Calculated properties

formula	theory	remark	thermodynamic threshold energy at 0 K [eV]
polar dissociation of an isolated Si(O)H molecule to SiO⁺ and H⁻ by electron impact	PBE0-D3(BJ)//ωB97X-D3(BJ)	not checked against measurements	11.86
gas-phase dissociative electron attachment e⁻ + Ge(OH)(OiPr) → Ge(OiPr) + OH⁻	CCSD(T)//ωB97X-D3(BJ)	not checked against measurements	2.78